TiAgAuIn intermetallic (I-4m2) by r²SCAN → average Ti Bader charge 1.39 e, average Ag Bader charge -0.55 e, average Au Bader charge -1.24 e, average In Bader charge 0.40 e
C36 TaZn2 by r²SCAN → average Ta Bader charge 0.62 e, average Zn Bader charge -0.31 e
BaRu4Sn6 intermetallic (I-42m) by r²SCAN → average Ba Bader charge 1.17 e, average Ru Bader charge -0.69 e, average Sn Bader charge 0.27 e
Gd3Pt2In3 intermetallic (P-62m) by r²SCAN → average Gd Bader charge 1.53 e, average Pt Bader charge -1.67 e, average In Bader charge -0.42 e
Au3Po4Ta (P-43m) by r²SCAN+rVV10 → average Ta Bader charge 1.34 e, average Au Bader charge -0.52 e, average Po Bader charge 0.06 e
Ti3AuGa2 (P4/mmm) by r²SCAN → average Ti Bader charge 1.07 e, average Au Bader charge -1.21 e, average Ga Bader charge -1.00 e
Au2Sn intermetallic (Pnma) by r²SCAN → average Au Bader charge -0.42 e, average Sn Bader charge 0.84 e
SrMg22Ga6 intermetallic (Fm-3m) by r²SCAN → average Sr Bader charge 1.16 e, average Mg Bader charge 1.01 e, average Ga Bader charge -3.64 e
BrCaTeTl (R3m) by r²SCAN+rVV10 → average Tl Bader charge 0.47 e, average Ca Bader charge 1.51 e, average Te Bader charge -1.15 e, average Br Bader charge -0.82 e
BiOPSc3 (P21/m) by r²SCAN → average Sc Bader charge 1.69 e, average Bi Bader charge -1.69 e, average P Bader charge -2.00 e, average O Bader charge -1.39 e
Ga3Al8 intermetallic (C2/m) by r²SCAN → average Ga Bader charge -0.69 e, average Al Bader charge 0.26 e
RbCeZnSe3 (Cmcm) by r²SCAN+rVV10 → average Rb Bader charge 0.82 e, average Ce Bader charge 1.80 e, average Zn Bader charge 0.71 e, average Se Bader charge -1.11 e